harmonic transition-state theory on RPBE//rev-vdW-DF2 predicts that the cyclo[CH(SiH)CHCHCHCH](ad) → C5H5(ad) + SiH(ad) step on the Si termination of hexagonal MoSi$_{2}$(10$\bar{1}$1) has a log10 of the forward rate constant in s⁻¹ (200 °C) of 5.3, a log10 of the forward rate constant in s⁻¹ (300 °C) of 6.8, a log10 of the forward rate constant in s⁻¹ (400 °C) of 7.8 and a log10 of the backward rate constant in s⁻¹ (300 °C, per site at unit coverages) of 6.6.
harmonic transition-state theory on r2SCAN+rVV10//rev-vdW-DF2 predicts that the decomposition of adsorbed Sc(CH$_{3}$CH(CH$_{2}$)CH$_{3}$)Cl$_{2}$ to adsorbed ScCl$_{2}$ and CH$_{3}$CH(CH$_{2}$)CH$_{3}$ species on the Al/Sc-terminated (111) surface of Al$_{3}$Sc (remark: the same calculation in rev-vdW-DF2 missed its lab check on barriers; an earlier saddle may be higher) has a log10 of the forward rate constant in s⁻¹ (200 °C) of 10.4, a log10 of the forward rate constant in s⁻¹ (300 °C) of 10.7, a log10 of the forward rate constant in s⁻¹ (400 °C) of 10.9 and a log10 of the backward rate constant in s⁻¹ (300 °C, per site at unit coverages) of 12.1.
harmonic transition-state theory on rev-vdW-DF2 predicts that CHCCCHCHC* → CCHCHC* + CHC* on Rh(211) (remark: this method missed its lab check on barriers) has a log10 of the forward rate constant in s⁻¹ (200 °C) of 2.5, a log10 of the forward rate constant in s⁻¹ (300 °C) of 4.4, a log10 of the forward rate constant in s⁻¹ (400 °C) of 5.8 and a log10 of the backward rate constant in s⁻¹ (300 °C, per site at unit coverages) of -1.8.
harmonic transition-state theory on r2SCAN+rVV10//rev-vdW-DF2 gives the reaction Ru(acac)3* → Ru(CH3C(O)CHC(CH2)O)(acac)2* + H* on Ru(10-11) (acac: acetylacetonate) (remark: the same calculation in rev-vdW-DF2 missed its lab check on barriers; close to its periodic image, so may depend on the cell's size; the barrier may be far too high, as the path may not begin at the reactant's lowest pose) a log10 of the forward rate constant in s⁻¹ (200 °C) of 7.4, a log10 of the forward rate constant in s⁻¹ (300 °C) of 8.4, a log10 of the forward rate constant in s⁻¹ (400 °C) of 9.2 and a log10 of the backward rate constant in s⁻¹ (300 °C, per site at unit coverages) of 1.6.
harmonic transition-state theory on RPBE//rev-vdW-DF2 predicts that the reaction WOCl* → WCl* + O* on Si-terminated tetragonal WSi2(112) (remark: a much lower path may exist) has a log10 of the forward rate constant in s⁻¹ (200 °C) of -1.8, a log10 of the forward rate constant in s⁻¹ (300 °C) of 0.8 and a log10 of the forward rate constant in s⁻¹ (400 °C) of 2.6.
harmonic transition-state theory on RPBE//rev-vdW-DF2 predicts that the reaction Ti(HI)(NH)I3* → Ti(NH)I3* + HI* on N/Ti-terminated TiN(100) (remark: the barrier may be far too high, as the path may not begin at the reactant's lowest pose; only an estimate, as no saddle converged) has a log10 of the forward rate constant in s⁻¹ (200 °C) of 3.3, a log10 of the forward rate constant in s⁻¹ (300 °C) of 4.8, a log10 of the forward rate constant in s⁻¹ (400 °C) of 5.9 and a log10 of the backward rate constant in s⁻¹ (300 °C, per site at unit coverages) of 4.4.
harmonic transition-state theory on optB88-vdW//rev-vdW-DF2 predicts that the dissociation of adsorbed AlH$_{3}$Cl into adsorbed AlH$_{3}$ and Cl on the Al/Ni-terminated NiAl(110) surface (remark: the same calculation in rev-vdW-DF2 missed its lab check on barriers; no saddle was found on the path) has a log10 of the forward rate constant in s⁻¹ (200 °C) of 7.2, a log10 of the forward rate constant in s⁻¹ (300 °C) of 8.3 and a log10 of the forward rate constant in s⁻¹ (400 °C) of 9.1.
harmonic transition-state theory on rev-vdW-DF2 predicts that dissociation of surface-bound cyclo[C(CH$_{2}$CH$_{3}$)(SiI$_{3}$)CHCHCHCH] into cyclo[C(CH$_{2}$CH$_{3}$)(SiI$_{2}$)CHCHCHCH]* and I* on CoSi$_{2}$(111) terminated by Si (remark: this method missed its lab check on barriers) has a log10 of the forward rate constant in s⁻¹ (200 °C) of 8.9, a log10 of the forward rate constant in s⁻¹ (300 °C) of 9.6, a log10 of the forward rate constant in s⁻¹ (400 °C) of 10.1, a log10 of the backward rate constant in s⁻¹ (300 °C, per site at unit coverages) of -2.9 and a log10 of the reaction probability per collision from the gas (300 °C) of -2.3.
harmonic transition-state theory on rev-vdW-DF2 predicts that the reaction C2H6* → 2 CH3* on Si-terminated C49-TiSi2(021) (axes a < c < b) (remark: this method missed its lab check on barriers) has a log10 of the forward rate constant in s⁻¹ (200 °C) of -10.5, a log10 of the forward rate constant in s⁻¹ (300 °C) of -6.6, a log10 of the forward rate constant in s⁻¹ (400 °C) of -3.8, a log10 of the backward rate constant in s⁻¹ (300 °C, per site at unit coverages) of -13.8 and a log10 of the reaction probability per collision from the gas (300 °C) of -18.7.
harmonic transition-state theory on optB88-vdW//rev-vdW-DF2 predicts that the reaction Al(N(CH3)2)2* → Al(N(CH3)2)* + N(CH3)2* on Al/Co-terminated CoAl(110) (remark: the same calculation in rev-vdW-DF2 missed its lab check on barriers) has a log10 of the forward rate constant in s⁻¹ (200 °C) of 7.0, a log10 of the forward rate constant in s⁻¹ (300 °C) of 8.2, a log10 of the forward rate constant in s⁻¹ (400 °C) of 9.0 and a log10 of the backward rate constant in s⁻¹ (300 °C, per site at unit coverages) of 8.8.
harmonic transition-state theory on optB88-vdW//rev-vdW-DF2 predicts that the surface reaction Al(CH$_{3}$CH(CH$_{2}$)CH$_{3}$)3F(ads) + RhF$_{5}$(ads) → Al(CH$_{3}$CH(CH$_{2}$)CH$_{3}$)2F(ads) + Rh(CH$_{3}$CH(CH$_{2}$)CH$_{3}$)F$_{5}$(ads) on RhAl(110) with Al/Rh termination (remark: the same calculation in rev-vdW-DF2 missed its lab check on barriers; a lower path, on which other bonds change too, may exist; only an estimate, as no saddle converged; a reactant or product has no intact minimum) has a log10 of the forward rate constant in s⁻¹ (200 °C, per site at unit coverages) of -11.9, a log10 of the forward rate constant in s⁻¹ (300 °C, per site at unit coverages) of -7.8 and a log10 of the forward rate constant in s⁻¹ (400 °C, per site at unit coverages) of -5.0.
harmonic transition-state theory on optB88-vdW//rev-vdW-DF2 gives the elementary step HCOO* + * → HCO* + O* on Ir(111) (remark: the same calculation in rev-vdW-DF2 missed its lab check on barriers) a log10 of the forward rate constant in s⁻¹ (200 °C) of -2.4, a log10 of the forward rate constant in s⁻¹ (300 °C) of 0.3, a log10 of the forward rate constant in s⁻¹ (400 °C) of 2.1 and a log10 of the backward rate constant in s⁻¹ (300 °C, per site at unit coverages) of 4.2.
harmonic transition-state theory on optB88-vdW//rev-vdW-DF2 gives SiClI$_{3}$* → SiClI$_{2}$* + I* on Si-terminated TiSi(210) (b < c < a) (remark: the same calculation in rev-vdW-DF2 missed its lab check on barriers; an adsorbate has partly split; it probably has a faster way to split) a log10 of the forward rate constant in s⁻¹ (200 °C) of 10.1, a log10 of the forward rate constant in s⁻¹ (300 °C) of 10.4 and a log10 of the forward rate constant in s⁻¹ (400 °C) of 10.7.
harmonic transition-state theory on RPBE//rev-vdW-DF2 predicts that the reaction Mo(N(CH3)2)2* → Mo(CH3NCH2)(N(CH3)2)* + H* on Mo/N-terminated β-Mo2N(001) (remark: the barrier may be too low, as DFT didn't follow the whole path) has a log10 of the forward rate constant in s⁻¹ (200 °C) of 7.5, a log10 of the forward rate constant in s⁻¹ (300 °C) of 8.5, a log10 of the forward rate constant in s⁻¹ (400 °C) of 9.2 and a log10 of the backward rate constant in s⁻¹ (300 °C, per site at unit coverages) of 5.2.
harmonic transition-state theory on RPBE//rev-vdW-DF2 predicts that Hf(NH)* → HfN* + H* on the Hf/N-terminated HfN(100) surface (remark: the program warned about an electronic state; the barrier may be too low, as DFT didn't follow the whole path) has a log10 of the forward rate constant in s⁻¹ (200 °C) of 3.4, a log10 of the forward rate constant in s⁻¹ (300 °C) of 4.9, a log10 of the forward rate constant in s⁻¹ (400 °C) of 6.0 and a log10 of the backward rate constant in s⁻¹ (300 °C, per site at unit coverages) of 3.7.
harmonic transition-state theory on r2SCAN+rVV10//rev-vdW-DF2 gives hydrogen transfer from adsorbed SiHN(C(CH$_{3}$)(NCH$_{3}$))(CH$_{3}$) to the Co(0001) surface leaving adsorbed SiN(C(CH$_{3}$)(NCH$_{3}$))(CH$_{3}$) (remark: the same calculation in rev-vdW-DF2 missed its lab check on barriers) a log10 of the forward rate constant in s⁻¹ (200 °C) of 8.3, a log10 of the forward rate constant in s⁻¹ (300 °C) of 9.1, a log10 of the forward rate constant in s⁻¹ (400 °C) of 9.7 and a log10 of the backward rate constant in s⁻¹ (300 °C, per site at unit coverages) of 5.1.
harmonic transition-state theory on optB88-vdW//rev-vdW-DF2 gives the reaction Al(CH3)2* + TiCl4* → Al(CH3)2Cl* + TiCl3* on Al-terminated γ-TiAl(110) (remark: the same calculation in rev-vdW-DF2 missed its lab check on barriers; only an estimate, as no saddle converged) a log10 of the forward rate constant in s⁻¹ (200 °C, per site at unit coverages) of 7.9, a log10 of the forward rate constant in s⁻¹ (300 °C, per site at unit coverages) of 8.6, a log10 of the forward rate constant in s⁻¹ (400 °C, per site at unit coverages) of 9.1 and a log10 of the backward rate constant in s⁻¹ (300 °C, per site at unit coverages) of 9.7.
harmonic transition-state theory on rev-vdW-DF2 predicts that the dissociation of adsorbed HN(CH$_{3}$)$_{2}$ into adsorbed N(CH$_{3}$)$_{2}$ and H on the Co/Si-terminated CoSi(100) surface (remark: this method missed its lab check on barriers) has a log10 of the forward rate constant in s⁻¹ (200 °C) of 2.7, a log10 of the forward rate constant in s⁻¹ (300 °C) of 4.5, a log10 of the forward rate constant in s⁻¹ (400 °C) of 5.7, a log10 of the backward rate constant in s⁻¹ (300 °C, per site at unit coverages) of 4.7 and a log10 of the reaction probability per collision from the gas (300 °C) of -0.6.
harmonic transition-state theory on rev-vdW-DF2 predicts that the dissociation of adsorbed CHOH into adsorbed HCO and H on the Al/Ir-terminated IrAl(110) surface (remark: this method missed its lab check on barriers) has a log10 of the forward rate constant in s⁻¹ (200 °C) of 10.8, a log10 of the forward rate constant in s⁻¹ (300 °C) of 11.2, a log10 of the forward rate constant in s⁻¹ (400 °C) of 11.5 and a log10 of the backward rate constant in s⁻¹ (300 °C, per site at unit coverages) of 4.5.
harmonic transition-state theory on optB88-vdW//rev-vdW-DF2 predicts that *MoO(OH) → *MoO + *OH on the Si-terminated (110) facet of Mo$_{3}$Si (remark: the same calculation in rev-vdW-DF2 missed its lab check on barriers) has a log10 of the forward rate constant in s⁻¹ (200 °C) of 4.5, a log10 of the forward rate constant in s⁻¹ (300 °C) of 6.1, a log10 of the forward rate constant in s⁻¹ (400 °C) of 7.1 and a log10 of the backward rate constant in s⁻¹ (300 °C, per site at unit coverages) of 9.1.
harmonic transition-state theory on rev-vdW-DF2 predicts that the surface reaction COOH_ads → CO$_{2}$_ads + H_ads on Mo(110) with 10.7 × 10¹⁴ cm⁻² of preadsorbed O (1.12 nm² surface supercell) (remark: this method missed its lab check on clean surfaces' barriers; the layer has a lower arrangement that the search missed; the barrier may be far too high, as the path may not begin at the reactant's lowest pose; the layer rearranges into a higher form than its reference, and a lower one may exist) has a log10 of the forward rate constant in s⁻¹ (200 °C) of -3.3, a log10 of the forward rate constant in s⁻¹ (300 °C) of -0.5 and a log10 of the forward rate constant in s⁻¹ (400 °C) of 1.5.
harmonic transition-state theory on rev-vdW-DF2 predicts that the elementary step cyclo[CH(SiH$_{3}$)CHCHCHCH]* → cyclo[CH(SiH$_{2}$)CHCHCHCH]* + H* over Si-terminated IrSi(011) (lattice parameters b < a < c) (remark: this method missed its lab check on barriers; it probably has a faster way to split; DFT didn't follow the whole path) has a log10 of the forward rate constant in s⁻¹ (200 °C) of 4.7, a log10 of the forward rate constant in s⁻¹ (300 °C) of 6.0, a log10 of the forward rate constant in s⁻¹ (400 °C) of 6.9, a log10 of the backward rate constant in s⁻¹ (300 °C, per site at unit coverages) of -5.9 and a log10 of the reaction probability per collision from the gas (300 °C) of 0.0.
harmonic transition-state theory on r2SCAN+rVV10//rev-vdW-DF2 predicts that the reaction Si2H6* + I* → SiH3SiH2* + HI* on Si-terminated TaSi2(10-12) (remark: the same calculation in rev-vdW-DF2 missed its lab check on barriers; an adsorbate has partly split; the surface itself rearranges) has a log10 of the forward rate constant in s⁻¹ (200 °C, per site at unit coverages) of -1.7, a log10 of the forward rate constant in s⁻¹ (300 °C, per site at unit coverages) of 1.0 and a log10 of the forward rate constant in s⁻¹ (400 °C, per site at unit coverages) of 2.9.
harmonic transition-state theory on r2SCAN+rVV10//rev-vdW-DF2 gives the reaction CH3CCH3* + O* → CH3CCH2* + OH* on W(110) (remark: the same calculation in rev-vdW-DF2 missed its lab check on barriers) a log10 of the forward rate constant in s⁻¹ (200 °C, per site at unit coverages) of 0.2, a log10 of the forward rate constant in s⁻¹ (300 °C, per site at unit coverages) of 2.5, a log10 of the forward rate constant in s⁻¹ (400 °C, per site at unit coverages) of 4.0 and a log10 of the backward rate constant in s⁻¹ (300 °C, per site at unit coverages) of 3.5.
harmonic transition-state theory on optB88-vdW//rev-vdW-DF2 gives the elementary step CHNHC* + * → CNHC* + H* on Ni(111) (remark: the same calculation in rev-vdW-DF2 missed its lab check on barriers) a log10 of the forward rate constant in s⁻¹ (200 °C) of 3.7, a log10 of the forward rate constant in s⁻¹ (300 °C) of 5.4, a log10 of the forward rate constant in s⁻¹ (400 °C) of 6.6 and a log10 of the backward rate constant in s⁻¹ (300 °C, per site at unit coverages) of 6.8.
harmonic transition-state theory on optB88-vdW//rev-vdW-DF2 predicts that the elementary step CH$_{3}$OH* + * → CH$_{2}$OH* + H* on NiSi$_{2}$(111) with Si termination (remark: the same calculation in rev-vdW-DF2 missed its lab check on barriers) has a log10 of the forward rate constant in s⁻¹ (200 °C) of -4.3, a log10 of the forward rate constant in s⁻¹ (300 °C) of -1.4, a log10 of the forward rate constant in s⁻¹ (400 °C) of 0.7, a log10 of the backward rate constant in s⁻¹ (300 °C, per site at unit coverages) of -3.6 and a log10 of the reaction probability per collision from the gas (300 °C) of -13.6.
harmonic transition-state theory on RPBE//rev-vdW-DF2 predicts that the dissociation of adsorbed CNH$_{2}$ into adsorbed CNH and H on the Ni/Si-terminated NiSi(111) surface has a log10 of the forward rate constant in s⁻¹ (200 °C) of 6.3, a log10 of the forward rate constant in s⁻¹ (300 °C) of 7.5, a log10 of the forward rate constant in s⁻¹ (400 °C) of 8.4 and a log10 of the backward rate constant in s⁻¹ (300 °C, per site at unit coverages) of 3.6.
harmonic transition-state theory on RPBE//rev-vdW-DF2 predicts that the surface reaction NH$_{2}$(ads) + O(ads) → NH(ads) + OH(ads) on the Si-terminated (011) surface of MnP-type RhSi (lattice parameters b < a < c) has a log10 of the forward rate constant in s⁻¹ (200 °C, per site at unit coverages) of 10.4, a log10 of the forward rate constant in s⁻¹ (300 °C, per site at unit coverages) of 10.6, a log10 of the forward rate constant in s⁻¹ (400 °C, per site at unit coverages) of 10.8 and a log10 of the backward rate constant in s⁻¹ (300 °C, per site at unit coverages) of 12.8.
harmonic transition-state theory on rev-vdW-DF2 gives *SiFN(CH$_{3}$)$_{2}$ → *N(CH$_{3}$)$_{2}$ + *SiF on the Si-terminated (10$\bar{1}$2) facet of NbSi$_{2}$ (remark: this method missed its lab check on barriers; the barrier may be too low, as DFT didn't follow the whole path) a log10 of the forward rate constant in s⁻¹ (200 °C) of 9.8, a log10 of the forward rate constant in s⁻¹ (300 °C) of 10.4, a log10 of the forward rate constant in s⁻¹ (400 °C) of 10.9 and a log10 of the backward rate constant in s⁻¹ (300 °C, per site at unit coverages) of 7.1.
harmonic transition-state theory on RPBE//rev-vdW-DF2 gives the reaction TaNI4* + H* → TaNI3* + HI* on N-terminated ε-TaN(10-11) (remark: only an estimate, as no saddle converged) a log10 of the forward rate constant in s⁻¹ (200 °C, per site at unit coverages) of -10.4, a log10 of the forward rate constant in s⁻¹ (300 °C, per site at unit coverages) of -6.1, a log10 of the forward rate constant in s⁻¹ (400 °C, per site at unit coverages) of -3.2 and a log10 of the backward rate constant in s⁻¹ (300 °C, per site at unit coverages) of 4.4.
harmonic transition-state theory on RPBE//rev-vdW-DF2 gives the elementary step *AlH(N(CH$_{3}$)$_{2}$) → *AlH + *N(CH$_{3}$)$_{2}$ on the Al termination of RuAl(100) a log10 of the forward rate constant in s⁻¹ (200 °C) of 3.5, a log10 of the forward rate constant in s⁻¹ (300 °C) of 5.4, a log10 of the forward rate constant in s⁻¹ (400 °C) of 6.7 and a log10 of the backward rate constant in s⁻¹ (300 °C, per site at unit coverages) of 9.4.